First-principles data

Calculations on the (010) ordered Zr0.25Ti0.75N surface [C2/m, No. 12] (7.7 Å film) with GGA-PBEsol (remark: doubtful: it includes the strain energy of another functional's geometry) yield a surface energy of 2.90 J/m2.
With MACE-MPA-0 (machine-learned potential), we obtain for the (11-20) CsInO2 surface [P6_3/mmc, No. 194] (6.8 Å film) a surface energy of 0.17 J/m2.
Calculations on the (100) BAl2P2As surface [Imm2, No. 44] (7.3 Å film) with PBE+D3(BJ) (remark: doubtful: it includes the strain energy of another functional's geometry) yield a surface energy of 1.13 J/m2.
Calculations on the (100) surface of HfTiO4 [C2/m] (5.1 Å film) with GGA-PBE yield a surface energy of 0.97 J/m2.
When Ag (Fm-3m) is measured, the mean surface energy is 1.14 J/m². Calculations on the (11-20) hexagonal close-packed silver surface (4.3 Å film) with EAM (force field) yield a surface energy of 1.02 J/m2.
Calculations on the (11-20) PbSnSSe surface [R3m, No. 160] (8.4 Å film) with rev-vdW-DF2 (remark: doubtful: it includes the strain energy of another functional's geometry) yield a surface energy of 0.40 J/m2.
Calculations on the (110) rutile tungsten dioxide surface (10.5 Å film) with r²SCAN yield a surface energy of 1.96 J/m2.
Calculations on the (100) ordered Mg0.5Zn0.5O surface [Cmmm, No. 65] (3.9 Å film) with GGA-PBE yield a surface energy of 2.70 J/m2.
Calculations on the (100) GaAl2Sb3 surface [Imm2, No. 44] (6.5 Å film) with GGA-PBEsol yield a surface energy of 0.63 J/m2.
Calculations on the (11-20) ordered In0.5Al0.5N surface [P3m1, No. 156] (8.3 Å film) with PBEsol+D3 (remark: doubtful: it includes the strain energy of another functional's geometry) yield a surface energy of 1.77 J/m2.
Calculations on the (001) CrB-type nickel monoboride surface (4.5 Å film) with GGA-PBE (remark: doubtful: it includes the strain energy of another functional's geometry) yield a surface energy of 2.59 J/m2.
Calculations on the (110) facet of thortveitite (scandium disilicate) [C2/m, No. 12] (15.2 Å film) with GGA-PBEsol yield a surface energy of 0.97 J/m2.
With GGA-PBEsol, we obtain for the (010) ordered GeS0.2Te0.8 surface [Cm, No. 8] (8.1 Å film) (remark: doubtful: it includes the strain energy of another functional's geometry) a surface energy of 0.32 J/m2.
Calculations on the (10-10) ordered Na0.75Li0.25I surface [R-3m, No. 166] (6.5 Å film) with WC (remark: doubtful: it includes the strain energy of another functional's geometry) yield a surface energy of 0.28 J/m2.
With GGA-PBE, we obtain for the (10-10) hafnium nitride surface [P6_3/mmc, No. 194] (5.4 Å film) (remark: doubtful: it includes the strain energy of another functional's geometry) a surface energy of 1.97 J/m2.
With PET-OMat-S (machine-learned potential), we obtain for the (010) MnP-type platinum silicide surface (7.3 Å film) a surface energy of 1.40 J/m2.
With GGA-PBE, we obtain for the (10-10) surface of wurtzite AlN [P63mc] (5.4 Å film) a surface energy of 1.96 J/m2.
With MACE-MPA-0 (machine-learned potential), we obtain for the (010) surface of ScGaAlN3 [Imm2] (8.7 Å film) a surface energy of 0.89 J/m2.
With r²SCAN, we obtain for the (100) PdNiGe2 surface [Pmn2_1, No. 31] (5.3 Å film) a surface energy of 1.27 J/m2.
With GGA-PBEsol, we obtain for the (010) Ag2Cu3Al5 surface [C2/m, No. 12] (4.1 Å film) a surface energy of 1.23 J/m2.
With GGA-PBE, we obtain for the (110) CoNiSi2 surface [Pmm2, No. 25] (8.6 Å film) (remark: doubtful: it includes the strain energy of another functional's geometry) a surface energy of 1.34 J/m2.
Calculations on the (11-20) Sn3SeTe2 surface [P-3m1, No. 164] (8.7 Å film) with PBE+rVV10L (remark: doubtful: it includes the strain energy of another functional's geometry) yield a surface energy of 0.39 J/m2.
Calculations on the (11-20) surface of C2Si [P3m1] (8.8 Å film) with WC (remark: doubtful: it includes the strain energy of another functional's geometry) yield a surface energy of 2.49 J/m2.
Calculations on the (010) AlB3N2P2 surface [Cm, No. 8] (4.6 Å film) with r²SCAN yield a surface energy of 0.94 J/m2.